Compound & Space group & Functional & Remark & Bulk/shear modulus ratio & Longitudinal sound velocity [km/s] & Transverse elastic wave velocity vt [km/s] & Average elastic wave velocity vm [km/s] & TD [K] & κph,min [W/(m·K)] \\
\hline
CuEuP & P6₃/mmc, #194 & r2SCAN & metallic, and in good metals electrons carry most of the heat & 1.41 & 4.70 & 2.84 & 3.14 & 347 & 0.80 \\
FeGdO₃ perovskite & - & r²SCAN+U & - & 2.18 & 6.41 & 3.42 & 3.82 & 503 & 1.4 \\